formula  space group  case  method  magnetic moment [μB per atom]
BaMnSO  P21/m  +1% biaxial strain in the (010) plane  hybrid DFT (HSE06)  0.00